Calculations on B3-type GaN with cation-site occupancies of 4.17% Zn and 2.08% Nb (zero external stress, random alloy modelled by one Ga45Zn2NbN48 SQS) with GGA-PBEsol (remark: the same calculation in HSE06 missed its lab check) yield a computed E_gap (counting any defect levels) of 1.11 eV.
With r2SCAN meta-GGA, we obtain for wurtzite-structure ZnO with 16.7% of its cation sites occupied by Mg ((0001)-oriented film at +1% biaxial strain, single Zn40Mg8O48 special quasirandom structure) (remark: the same calculation in HSE06 missed its lab check) a computed E_gap (counting any defect levels) of 1.67 eV.
Calculations on 1L-NbOCl2 in the NbOI2-type phase (at -2% strain along the halogen-bridged axis with the other axis held, relaxed from a polar start) with HSE06 on r2SCAN+rVV10 geometries (remark: not checked against measurements) yield a computed E_gap of 1.84 eV.
Calculations on polar o-ZrO2 co-doped on the cation sublattice with Y (3.12%) and Nb (3.12%) (zero external stress, random alloy modelled by one Zr30YNbO64 SQS) with HSE06 hybrid DFT (remark: not checked against measurements) yield a computed E_gap (counting any defect levels) of 4.78 eV.